Calculated properties

crystal, system, method, remark, vibrational frequency in the harmonic approximation [cm^-1]
low-cristobalite SiO2(101) (single-silanol coverage: 4.9 nm⁻²), "band of the Si-O stretch of OH bonded to Hf and Si (one mode per cell) at the reacting site after the step O-Hf(OMe)3* + H2S → O-Hf(OMe)2(SH)* + MeOH (earlier: Hf(OMe)4 monomer binds at O-H and loses OMe as MeOH), 1.6 nm² supercell", PBEsol, "such values missed their lab check in r2SCAN+rVV10; the product may have lower forms; less sure, as it couples to atoms that were held", 816